RPA, on RPBE's structures gives the MgTa2Pd9 (001) surface (I4/mmm) a RPA adsorption energy of H of -0.07 eV, a CO adsorption energy (RPA) of -0.80 eV and a RPA adsorption energy of H relative to that of CO of 0.74 eV. RPA, on RPBE's structures gives the Hf3Cu4Si4 (001) surface (Immm) (sites: 1) a RPA adsorption energy of H of -0.88 eV, a CO adsorption energy (RPA) of -2.34 eV and a RPA adsorption energy of H relative to that of CO of 1.46 eV. RPA, on RPBE's structures gives the (110) surface of PdInSb (P42/mmc) a RPA adsorption energy of H of 0.02 eV, a CO adsorption energy (RPA) of -0.55 eV and a RPA adsorption energy of H relative to that of CO of 0.57 eV. RPA, on RPBE's structures predicts that the (111) surface of L12 TiPd3 (Pm-3m) (sites: 2) has a RPA adsorption energy of H of -0.61 eV, a CO adsorption energy (RPA) of -0.95 eV and a RPA adsorption energy of H relative to that of CO of 0.34 eV. RPA, on RPBE's structures predicts that the (110) surface of half-Heusler MgPdSb (F-43m) has a RPA adsorption energy of H of 0.01 eV, a CO adsorption energy (RPA) of -0.58 eV and a RPA adsorption energy of H relative to that of CO of 0.59 eV. RPA, on RPBE's structures predicts that the infinite-layer LaNiO2 (001) surface (sites: 1) has a RPA adsorption energy of H of -0.16 eV. RPA, on RPBE's structures predicts that the CaPt3As (100) surface (P4/nmm) has a RPA adsorption energy of H of -0.88 eV, a CO adsorption energy (RPA) of -1.84 eV and a RPA adsorption energy of H relative to that of CO of 0.96 eV. RPA, on RPBE's structures gives the FeB-type TiSi (210) surface (Pnma) (sites: 1) a RPA adsorption energy of H of -0.13 eV. RPA, on RPBE's structures predicts that the TiGe (210) surface (Pnma) (sites: 1) has a RPA adsorption energy of H of -0.04 eV, a RPA adsorption energy of N of -0.54 eV and a hydrogen adsorption energy minus nitrogen adsorption energy within the random-phase approximation (RPA) of 0.49 eV. RPA, on RPBE's structures gives the Tb4Pt3Zn (001) surface (Pmm2) a RPA adsorption energy of H of -0.58 eV, a CO adsorption energy (RPA) of -1.17 eV and a RPA adsorption energy of H relative to that of CO of 0.59 eV. RPA, on RPBE's structures predicts that the Cu3Be (001) surface (P4/mmm) (sites: 1) has a RPA adsorption energy of H of -0.15 eV. RPA, on RPBE's structures predicts that the LaPd12 (110) surface (I4/mmm) has a RPA adsorption energy of H of -0.51 eV, a CO adsorption energy (RPA) of -1.42 eV and a RPA adsorption energy of H relative to that of CO of 0.91 eV. RPA, on RPBE's structures gives the KCu4As2 (0001) surface (R-3m) (sites: 1) (remark: relaxed again to a volume 9% larger than its try's) a RPA adsorption energy of H of -0.08 eV. RPA, on RPBE's structures predicts that the (001) surface of Ca3Pd4Si4 (Immm) has a RPA adsorption energy of H of -0.22 eV, a CO adsorption energy (RPA) of -0.87 eV and a RPA adsorption energy of H relative to that of CO of 0.65 eV. RPA, on RPBE's structures predicts that the δ-Ni2Al3 (0001) surface (P-3m1) (sites: 1) has a RPA adsorption energy of H of -0.18 eV. RPA, on RPBE's structures gives the Cs4Au7Sn2 (0001) surface (R-3m) (sites: 1) (remark: relaxed again to a volume 11% larger than its try's) a RPA adsorption energy of H of -0.18 eV. RPA, on RPBE's structures gives the ordered Hf0.5Zr0.5C (110) surface (P4/mmm) (sites: 1) a RPA adsorption energy of H of -0.48 eV. RPA, on RPBE's structures predicts that the D024 HfPd3 (0001) surface has a RPA adsorption energy of H of -0.65 eV, a CO adsorption energy (RPA) of -0.64 eV and a RPA adsorption energy of H relative to that of CO of -0.02 eV. RPA, on RPBE's structures gives the Zr5Ge2Te2 (100) surface (Cmce) (sites: 1) a RPA adsorption energy of H of -0.59 eV. RPA, on RPBE's structures gives the (100) surface of CuNi2O4 (Fd-3m) (sites: 1) a RPA adsorption energy of H of -1.30 eV, an OOH adsorption energy (RPA) of 3.70 eV and a RPA adsorption energy of H relative to that of OOH of -4.99 eV. RPA, on RPBE's structures gives the Nb4B3C2 (010) surface (Cmcm) (sites: 1) a RPA adsorption energy of H of 0.31 eV. RPA, on RPBE's structures predicts that the BaPd2Ge (001) surface (Pmmn) has a RPA adsorption energy of H of -0.15 eV, a CO adsorption energy (RPA) of -0.61 eV and a RPA adsorption energy of H relative to that of CO of 0.46 eV. the study of adsorption in the RPA (on RPBE's orbitals and r2SCAN's structures) gives the SrGaN (110) surface (P4/nmm) (sites: 1) a RPA adsorption energy of H of -0.58 eV. RPA, on RPBE's structures gives the LaPd2Al3 (0001) surface (P6/mmm) (sites: 1) a RPA adsorption energy of H of -0.53 eV. RPA, on RPBE's structures predicts that the Pt3Bi2S2 (110) surface (I213) has a RPA adsorption energy of H of -0.64 eV, a CO adsorption energy (RPA) of -1.72 eV and a RPA adsorption energy of H relative to that of CO of 1.08 eV. RPA, on RPBE's structures predicts that the (31-2) surface of Hf2Zr3N4 (C2/m) (sites: 1) has a RPA adsorption energy of H of -0.54 eV. RPA, on RPBE's structures gives the (001) surface of MnNi9Ga2 (P4/mmm) (sites: 1) a RPA adsorption energy of H of -0.37 eV. RPA, on RPBE's structures gives the Hf5Ga2C3 (0001) surface (R-3m) (sites: 1) a RPA adsorption energy of H of -1.35 eV. RPA, on RPBE's structures predicts that the ZrGe2 (010) surface (Cmcm) (sites: 1) has a RPA adsorption energy of H of 0.10 eV. RPA, on RPBE's structures gives the DyNiAl2 (130) surface (Cmcm) a RPA adsorption energy of H of -0.81 eV, a CO adsorption energy (RPA) of -1.35 eV and a RPA adsorption energy of H relative to that of CO of 0.54 eV. RPA, on RPBE's structures predicts that the ZrNiAl-type ScRuSi (10-11) surface (sites: 1) has a RPA adsorption energy of H of -0.96 eV. RPA, on RPBE's structures gives the (010) surface of monoclinic Cu2GeS3 (Cc) (sites: 1) a RPA adsorption energy of H of -0.02 eV.